[r2SCAN] dangling bond on an N atom bonded to three Ga, near the HfO₂–GaN(0001) interface, 1.1 Å into the GaN from interface 2, the N face, (000-1), of GaN against HfO2, total charge 0, reaction: N• + H2 → N-H + H (remark: one path at one site in one model; the released atom ends up bonded, not free; not checked against measurements): energy of the transition state relative to the final state = 0.96 eV
[HISS] vacant O site near the interface of orthorhombic-phase Hf₀.₅Zr₀.₅O₂(100) on amorphous SiO₂, 1.8 Å into the amorphous SiO2 from interface 1, total charge 0, reaction: Si-Si + a free H atom → Si• + H-Si, or a bridge of H (remark: one path at one site in one model; an end point may not be fully relaxed; may include a change elsewhere in the stack; the path dips below its end; not checked against measurements): energy of the transition state relative to the final state = 0.51 eV, ΔE_rxn = -0.45 eV